| crystal | symmetry | case | theory | result |
|---|---|---|---|---|
| V3Ta3Ti2 | #71 | pressurized to 10 GPa | DFT (r2SCAN) | a-axis length 3.123 Å; b lattice parameter 4.359 Å; unit cell dimension c 17.92 Å; theoretical density 10.77 g cm⁻³; average nearest-neighbor distance ⟨d_NN⟩ 2.656 Å; minimum first-shell coordination distance d_min of V 2.638 Å |
| AlFeNbMg | #216 | in the unit cell of MgNbRuAl | DFT (r2SCAN) | Hill shear modulus 45.46 GPa; E_VRH 115.5 GPa; single-crystal elastic constant C11 130.2 GPa; single-crystal elastic constant C12 60.74 GPa; single-crystal elastic constant C44 54.44 GPa; max. atomic spin moment m_s 1.825 Bohr magnetons |
| Sn2In3PdAg2Cu4 | #6 | +3% [001] uniaxial strain | HSE12s | DOS within ~0.4 eV of E_F 0.292 states/eV per atom |
| BiBa2PO6 | #225 | - | DFT (r2SCAN) | Hill shear modulus 75.61 GPa; E_VRH 194.7 GPa; Poisson's ratio from the Hill-averaged bulk and shear moduli 0.287; longitudinal sound velocity v_l (polycrystalline) 5.820 km/s; shear sound speed (polycrystalline) 3.180 km/s |